| crystal | theory | interfacial energy γ [J m⁻²] |
|---|---|---|
| Zr5Si3 on CdZnTe2(110) | DFT-r2SCAN | 0.651 |